DFT results

Ni5Sr2Ge4 (Fmmm, #69) was studied in r2SCAN, where its average Bader volume of Sr equals 18.4 Å^3, its average Bader volume of Ni equals 15.5 Å^3 and its average Bader volume of Ge equals 18.7 Å^3.